First-principles data

formula; space group; method; remark; magnetic moment [Bohr magnetons per atom]
ZnCoCr4O8; F-43m; r2SCAN+U; the magnetic order is undecided; 0.00